Calculated properties

We ran HISS on the Cu<sub>i</sub>–C<sub>O</sub> complex in α-quartz SiO<sub>2</sub> (net spin moment: 1 μB for charge -2, 0 μB for charge -3, metastable defect configuration for charge -3) (remark: one charge is never the lowest (negative U); an unsure charge correction; such values missed their lab check) and found that its vertical optical ionization energy, electron to the conduction band, initial charge state -3 is 2.68 eV and its vertical PL energy, valence band hole captured by the defect at q = -3 is 6.29 eV.

We ran DD-r2SCAN on Fe on Ti's site in rutile TiO2 (space group P42/mnm) (net spin 4 μB at charge 0 and 5 μB at charge -1) (remark: depends on the cell's size; the host also self-traps holes; such values missed their lab check) and found that its vertical photoionization energy for hole emission from charge state 0 is 1.99 eV.

We ran DD-r2SCAN on Mg on Hf's site next to a vacancy of O in monoclinic HfO2 (space group P21/c) (on the O site with 3 Hf neighbours at a mean 2.08 Å, net spin 1 μB at charge +1 and 0 μB at charge 0) (remark: one charge is never the lowest (negative U); the host also self-traps holes; such values missed their lab check) and found that its vertical photoionization energy for hole emission from charge state +1 is 2.83 eV.

We ran DD-r2SCAN on Sb<sub>Y</sub> in cubic Y<sub>2</sub>O<sub>3</sub> (Y site with 6 O ligands, mean bond length 2.28 Å, net spin moment 1 μB when the charge is -3 and 0 μB when it is -4) (remark: it has rearranged away from the named sites; one charge is never the lowest (negative U); the same atoms are lower as another defect; such values missed their lab check) and found that its vertical optical ionization energy, electron to the conduction band, initial charge state -4 is 2.05 eV.

We ran DD-r2SCAN on O<sub>i</sub> in periclase (MgO) (total magnetic moment 1 μB for q = -1 and 0 μB for q = -2) (remark: one charge is never the lowest (negative U); such values missed their lab check) and found that its vertical optical ionization energy, electron to the conduction band, initial charge state -2 is 5.36 eV and its vertical PL energy, valence band hole captured by the defect at q = -2 is 3.26 eV.

When Ir<sub>Zn</sub> in wurtzite ZnO (total magnetic moment 2 μB for q = +1 and 3 μB for q = 0) is calculated with HSE06 hybrid DFT (remark: a lower electronic state was found; such energies were too low in their lab check), the vertical optical ionization energy, electron to the conduction band, initial charge state 0 is 1.72 eV and the vertical PL energy, valence band hole captured by the defect at q = 0 is 0.82 eV.

We ran HSE06 hybrid DFT on Ba on Zr's site in monoclinic ZrO2 (space group P21/c) (net spin 1 μB at charge +1 and 0 μB at charge 0) (remark: the same atoms are lower as another defect; the host also self-traps holes; such energies were too low in their lab check) and found that its vertical photoionization energy for hole emission from charge state +1 is 2.19 eV.

When the H<sub>i</sub>–Ge<sub>Si</sub> complex in beta-Si<sub>3</sub>N<sub>4</sub> (space group P6<sub>3</sub>/m) (net spin moment: 1 μB for charge -2, 0 μB for charge -3, metastable defect configuration for charge -2) is calculated with HSE06 hybrid DFT (remark: it has rearranged away from the named sites; one charge is never the lowest (negative U); the pair isn't bound at some charges; such energies were too low in their lab check), the vertical optical ionization energy, electron to the conduction band, initial charge state -3 is 2.64 eV and the vertical PL energy, valence band hole captured by the defect at q = -3 is 3.12 eV.

We ran r2SCAN meta-GGA on the H<sub>i</sub>–Sc<sub>Hf</sub> complex in ZrHfO<sub>4</sub> (space group Pc) (total magnetic moment 0 μB for q = 0 and 1 μB for q = -1) (remark: one charge is never the lowest (negative U); one charge would lose its carrier to a band; such energies were too low in their lab check) and found that its vertical optical ionization energy, electron to the conduction band, initial charge state -1 is 0.96 eV.

We ran HSE06 hybrid DFT on Zr on C's site in C (space group Fd-3m) (net spin 0 μB at charge 0 and 1 μB at charge -1) (remark: such energies were too low in their lab check) and found that its vertical optical ionization energy, electron to the conduction band, initial charge state -1 is 0.59 eV and its vertical PL energy, valence band hole captured by the defect at q = -1 is 4.70 eV.

When Ge<sub>Al</sub> in corundum (Al<sub>2</sub>O<sub>3</sub>) (total magnetic moment 0 μB for q = -1 and 1 μB for q = -2) is calculated with r2SCAN meta-GGA (remark: one charge is never the lowest (negative U); such energies were too low in their lab check), the vertical optical ionization energy, electron to the conduction band, initial charge state -2 is 1.97 eV and the vertical PL energy, valence band hole captured by the defect at q = -2 is 5.18 eV.

We ran HISS on the In<sub>Si</sub>–Ga<sub>Si</sub> complex in diamond cubic Si (total magnetic moment 1 μB for q = -1 and 0 μB for q = -2) (remark: the pair isn't bound at some charges; such values missed their lab check) and found that its vertical optical ionization energy, electron to the conduction band, initial charge state -2 is 0.31 eV and its vertical PL energy, valence band hole captured by the defect at q = -2 is 1.10 eV.